Computed values

Formula; Symmetry; Method; E_form [eV atom⁻¹]
TaNi2Ru intermetallic; Ama2; r2SCAN meta-GGA; -0.30